Computed values

Calculations on CaMgSi2P4 [I-4] with PET-OMat-S (machine-learned potential) (remark: without LO-TO splitting) yield an ω_max(Γ) of 496 cm^-1. With PBEsol, we obtain for HfZr2Rh2NiAl3 [Amm2] (remark: without LO-TO splitting) an ω_max(Γ) of 318 cm^-1. With MACE-MPA-0 (machine-learned potential), we obtain for FeCoNi [P4/mmm] (remark: without LO-TO splitting) an ω_max(Γ) of 242 cm^-1. With PET-MAD-S 1.6 (machine-learned potential), we obtain for monoclinic PtAg₃ [C2/m, No. 12] (remark: without LO-TO splitting) an ω_max(Γ) of 175 cm^-1. With MACE-MPA-0 (machine-learned potential), we obtain for MgPd2Ag6 [C2/m] (remark: without LO-TO splitting) an ω_max(Γ) of 214 cm^-1. With PBEsol, we obtain for Sc4AgZn [P4/mmm] (remark: without LO-TO splitting) an ω_max(Γ) of 193 cm^-1. With PBEsol, we obtain for orthorhombic YMoN₃ [Ama2, No. 40] (remark: without LO-TO splitting) an ω_max(Γ) of 915 cm^-1. With PET-OMat-S (machine-learned potential), we obtain for Mg2Cd2S3Se [Cm] (remark: without LO-TO splitting) an ω_max(Γ) of 319 cm^-1. With PBEsol, we obtain for tetragonal Ta₄Ir₅Zn [P4/mmm, No. 123] (remark: without LO-TO splitting) an ω_max(Γ) of 222 cm^-1. Calculations on Li2PbGeS3Se [Cm] with SevenNet-0 (machine-learned potential) (remark: without LO-TO splitting) yield an ω_max(Γ) of 346 cm^-1. Calculations on cubic MgTiIrGa [F4̄3m, No. 216] with PBEsol (remark: without LO-TO splitting) yield an ω_max(Γ) of 340 cm^-1. With SevenNet-0 (machine-learned potential), we obtain for tetragonal Ti₃MoCu₂ [P4/mmm, No. 123] (remark: without LO-TO splitting) an ω_max(Γ) of 200 cm^-1.